| crystal | space group | case | theory | result |
|---|---|---|---|---|
| triclinic Cs2La3Y3Ge5Se7 | P1 | - | DFT (r2SCAN) | volume 31.3 Å³/atom |
| rhombohedral Cr3MoO6 | R3 | (0001) slab | r2SCAN+U | surface energy 1.68 J/m2 |